Simulation summary

With DFT (PBE), we obtain for Ti2TaWCo8 (space group R3m, no. 160) (+2% biaxial strain parallel to (0001)) a strain normal to the (0001) plane of -1.325 %. With DFT (PBEsol), we obtain for MgCo6Ge6 (space group P6/mmm) (+1.5% biaxial strain in the (0001) plane) a strain normal to the (0001) plane of -0.645 %. Calculations on MgZn2-type HfAl2 (+2% biaxial strain parallel to (0001)) with r2SCAN meta-GGA yield a strain normal to the (0001) plane of -1.022 %. With DFT (PBEsol), we obtain for ScAlO3 (space group R3c, no. 161) (-1.5% biaxial strain parallel to (0001)) a strain normal to the (0001) plane of 1.230 %. Calculations on CdHgSeTe (space group R3m) (+1% biaxial strain in the (0001) plane) with DFT (PBE) yield a strain normal to the (0001) plane of -0.776 %. Calculations on Sn4GeSeTe4 (space group R3m, no. 160) (+1.2% biaxial strain parallel to (0001)) with DFT (PBEsol) yield a strain normal to the (0001) plane of -1.312 %. Calculations on TiNbRu4Al2 (space group R-3m, no. 166) (+0.5% biaxial strain parallel to (0001)) with r2SCAN meta-GGA yield a strain normal to the (0001) plane of -0.429 %. With PBE+D3(BJ), we obtain for Ga4Se3S (space group R3m, no. 160) (+0.8% biaxial strain parallel to (0001)) a strain normal to the (0001) plane of -0.506 %. With DFT (PBE), we obtain for cinnabar-phase CdTe (+1.5% biaxial strain parallel to (0001)) a strain normal to the (0001) plane of -1.566 %. With r2SCAN meta-GGA, we obtain for Zn4SSe2Te (space group P3m1, no. 156) (+0.8% biaxial strain parallel to (0001)) a strain normal to the (0001) plane of -0.449 %. With DFT (PBEsol), we obtain for SnSiGe2 (space group R3m) (-2% biaxial strain in the (0001) plane) a strain normal to the (0001) plane of 0.949 %. Calculations on SnGe (space group R-3m, no. 166) (-1.5% biaxial strain parallel to (0001)) with DFT (PBEsol) yield a strain normal to the (0001) plane of 0.825 %. Calculations on WMo2N3 (space group P63/mmc) (-2.4% biaxial strain in the (0001) plane) with DFT (PBEsol) yield a strain normal to the (0001) plane of 1.463 %. With DFT (PBEsol), we obtain for K4ZnP2 (space group R-3m) (+1% biaxial strain in the (0001) plane) a strain normal to the (0001) plane of -0.343 %. With PBE+D3(BJ), we obtain for WMoS4 (space group P-6m2, no. 187) (-3% biaxial strain parallel to (0001)) a strain normal to the (0001) plane of 1.035 %. With rev-vdW-DF2, we obtain for PbBrI (space group R3m, no. 160) (-1.2% biaxial strain parallel to (0001)) a strain normal to the (0001) plane of 1.323 %. Calculations on Sb10Te3 (space group R-3m, no. 166) (+1.5% biaxial strain parallel to (0001)) with DFT (PBEsol) yield a strain normal to the (0001) plane of -1.596 %. With DFT (PBE), we obtain for VCr2AlO6 (space group R3, no. 146) (+2% biaxial strain parallel to (0001)) (remark: not the ground state) a strain normal to the (0001) plane of -1.738 %. With DFT (PBE), we obtain for LaGdO3 (space group P3m1, no. 156) (+1% biaxial strain parallel to (0001)) a strain normal to the (0001) plane of -1.157 %. Calculations on Ti3C2Ge (space group P63/mmc, no. 194) (-1.2% biaxial strain parallel to (0001)) with DFT (PBE) yield a strain normal to the (0001) plane of 0.659 %. Calculations on Al4HfZrC5 (space group R3m, no. 160) (+2.4% biaxial strain parallel to (0001)) with DFT (PBEsol) yield a strain normal to the (0001) plane of -1.042 %. With PBE+D3(BJ), we obtain for TaNbW2S4Se4 (space group P-6m2) (+0.8% biaxial strain in the (0001) plane) a strain normal to the (0001) plane of -0.174 %. With PBE+D3(BJ), we obtain for Hf2ZrVSe8 (space group P-3m1, no. 164) (-2% biaxial strain parallel to (0001)) a strain normal to the (0001) plane of 1.038 %. Calculations on nitratine (NaNO3) (-0.75% biaxial strain parallel to (0001)) with DFT (PBEsol) yield a strain normal to the (0001) plane of 0.911 %. With rev-vdW-DF2, we obtain for Mo4S5SeTe2 (space group P3m1, no. 156) (-3% biaxial strain parallel to (0001)) a strain normal to the (0001) plane of 1.367 %. With rev-vdW-DF2, we obtain for WMoSeTe3 (space group P3m1) (-2% biaxial strain in the (0001) plane) a strain normal to the (0001) plane of 1.002 %. Calculations on In4Se3S (space group P3m1, no. 156) (+1.5% biaxial strain parallel to (0001)) with PBE+D3(BJ) yield a strain normal to the (0001) plane of -1.033 %. Calculations on NbTi3C4 (space group R-3m, no. 166) (-1% biaxial strain parallel to (0001)) with DFT-LDA yield a strain normal to the (0001) plane of 0.631 %. With DFT (PBEsol), we obtain for EuPbSeTe (space group R3m) (+1.5% biaxial strain in the (0001) plane) a strain normal to the (0001) plane of -1.676 %. With DFT (PBEsol), we obtain for Ni3In2PBr (space group R3m, no. 160) (+1% biaxial strain parallel to (0001)) a strain normal to the (0001) plane of -0.707 %. With DFT (PBE), we obtain for CdZnSSe (space group P3m1, no. 156) (+1% biaxial strain parallel to (0001)) a strain normal to the (0001) plane of -0.693 %. With PBE+D3(BJ), we obtain for Hf2Zr2S3Se5 (space group P3m1, no. 156) (+2% biaxial strain parallel to (0001)) a strain normal to the (0001) plane of -0.860 %.